Computed values

## dipolar dissociation (DD) channel e⁻ + SiBrI → I⁻ + [SiBr]⁺ + e⁻ (gas phase)
PBE0-D3(BJ)//ωB97X-D3(BJ) results
remark: not checked against measurements
thermochemical threshold energy at 0 K: 7.37 eV

## gas-phase dissociative ionization e⁻ + GaH2(NMe2) → GaH2 + NMe2⁺ + 2 e⁻
r2SCAN-D4//ωB97X-D3(BJ) results
remark: not checked against measurements; a ground state's spin is unsure; the ion is taken intact, though it has a lower isomer
thermochemical threshold energy at 0 K: 11.83 eV

## gas-phase DI channel e⁻ + HfH3Cl → 2e⁻ + HfH3⁺ + Cl
B2GP-PLYP-D3(BJ)//ωB97X-D3(BJ) results
remark: not checked against measurements
thermochemical threshold energy at 0 K: 12.95 eV

## the gas-phase ion-pair formation e⁻ + GaBr2I → GaBr2⁺ + I⁻ + e⁻
B2GP-PLYP-D3(BJ)//ωB97X-D3(BJ) results
remark: not checked against measurements
thermochemical threshold energy at 0 K: 7.75 eV

## dipolar dissociation (DD) channel e⁻ + ZrF2(OH) → F⁻ + [ZrF(OH)]⁺ + e⁻ (gas phase)
B2GP-PLYP-D3(BJ)//ωB97X-D3(BJ) results
remark: not checked against measurements
thermochemical threshold energy at 0 K: 10.26 eV

## gas-phase DEA pathway of GaCl(NH2) with GaCl⁻ as the ionic fragment and NH2 as the neutral fragment
PBE0-D3(BJ)//ωB97X-D3(BJ) results
remark: not checked against measurements
thermochemical threshold energy at 0 K: 1.09 eV

## dissociation of an isolated TaS2 molecule into TaS and S⁻ upon capture of a free electron
ωB97M-V//ωB97X-D3(BJ) results
remark: not checked against measurements; a ground state's spin is unsure
thermochemical threshold energy at 0 K: 2.94 eV

## formation of a rearranged VH2⁺ ion via e⁻ + V(O)H2 → VH2⁺ + O + 2e⁻ in the gas phase
B2GP-PLYP-D3(BJ)//ωB97X-D3(BJ) results
remark: not checked against measurements; an electronic state is unsure
thermochemical threshold energy at 0 K: 13.25 eV

## the gas-phase dissociative ionization e⁻ + LaMe2(OH) → LaMe2 + OH⁺ + 2 e⁻
PBE0-D3(BJ)//ωB97X-D3(BJ) results
remark: not checked against measurements
thermochemical threshold energy at 0 K: 18.07 eV

## gas-phase electron-impact dissociative ionization ScBr3 + e⁻ → Br⁺ + ScBr2 + 2e⁻
CCSD(T)//ωB97X-D3(BJ) results
remark: not checked against measurements
thermochemical threshold energy at 0 K: 16.35 eV

## the gas-phase dissociative ionization e⁻ + GaH3 → GaH2 + H⁺ + 2 e⁻
ωB97M-V//ωB97X-D3(BJ) results
remark: not checked against measurements
thermochemical threshold energy at 0 K: 16.86 eV

## dissociation of an isolated HfOCl molecule into HfO and Cl⁻ upon capture of a free electron
ωB97M-V//ωB97X-D3(BJ) results
remark: not checked against measurements
thermochemical threshold energy at 0 K: 0.59 eV